Crystal	Case	Functional	Remark	Hf 4f7/2 chemical shift referenced to the substrate's own Hf 4f7/2 line [eV]
bare m-HfO2(001) surface	surface Hf atom (bonded to 5 O, and to O of the adsorbate; 0.8 Å below the adsorbate-free surface's top heavy atom) beside intact adsorbed CO2, coverage 0.95 × 10¹⁴ cm⁻²	PBEsol ΔSCF on r2SCAN+rVV10 geometries	its lab check passed, but had no case like this; the surface is metastable, as it has a lower form; less sure for a transition metal in a compound	0.15